At the optB88-vdW level, a two-dimensional crystal of TiPtSe₄ [#12] (3 layers) shows an ionization energy of 5.43 eV.
According to r2SCAN meta-GGA, a neutral Vac_O center (site 3 of 3) in HfZr₃O₈ [#21] (36-atom cell) has a calculated widest gap in the density of states around EF of 3.208 eV and a calculated energy gap between occupied and unoccupied states of 1.309 eV.
According to HSE06+D3, a two-dimensional crystal of Mg₂SeI₂ [#164] (2 layers) has a cleaving energy of 0.16 J/m^2.
At the vdW-DF-C09 level, Ca₂HfO₄(100) surface [#55] (5.7 Å film) shows an ionization energy of 4.92 eV.
At the DFT (PBEsol) level, V₄WIr₅ [#123] shows a density of states within about 0.2 eV of the Fermi energy of 0.959 states/eV per atom, an arithmetic mean of the Voigt and Reuss shear moduli of 144.6 GPa, a polycrystalline Young's modulus (Hill) of 375.8 GPa, a c11 of 579.9 GPa, a c12 of 116.1 GPa and a c13 of 241.3 GPa.
According to DFT (PBEsol), a Zn_Au center (12-fold site) in CaAu₆Ge₂ [#123] (1 in 24) has a ΔE_sub of -0.45 eV.
At the DFT (PBEsol) level, ScZrPSe(112̄0) surface [#160] (7.3 Å film) shows a density of states within about 0.2 eV of the Fermi energy of 0.564 states/eV per atom.
At the r2SCAN meta-GGA level, Zr₂VN₂(110) surface [#12] (12.3 Å film) shows a density of states within about 0.2 eV of the Fermi energy of 0.524 states/eV per atom.
According to HSE06 hybrid DFT, Mg2YIn3 [C2/m] has a density of states within about 0.4 eV of the Fermi energy of 0.342 states/eV per atom.
At the HSE12 level, the (010) surface of KNa2P [Pmmn] (12.8 Å film) (remark: doubtful: it includes the strain energy of another functional's geometry) shows a specific surface energy of 0.32 J/m^2.
At the PET-OMat-S (machine-learned potential) level, Ca4AgAu3Pb8 [I-42m] (remark: doubtful: it relaxed to a cell whose proportions differ from the given one's by over 8%) shows a formation energy from the elements of -0.38 eV per atom.
At the HSE06 hybrid DFT level, P substituting for S in Hg3SSeTe [Imm2] (1 in 5) shows a calculated energy gap between occupied and unoccupied states of 0.000 eV.
At the rev-vdW-DF2 level, Ta₆TeS₃ [#38] shows a formation energy from the elements of -0.60 eV per atom.
According to DFT (PBEsol), a neutral Ni_Ti center in TiNi₂Ga [#123] (32-atom cell, from the pure elements) has a formation energy of 0.53 eV.
According to PET-MAD-S 1.6 (machine-learned potential), In₄Al₄N₂AsP₅ [#44] has a mean atomic volume of 20.4 Å³ per atom.
According to r2SCAN meta-GGA, a Pb_V center in NbVW₂ [#216] (1 in 8) has a cell parameter a of 6.349 Å, an avg. dopant–NN distance (8 neighbors) of 2.830 Å and a change in average atomic volume of 1.922 %.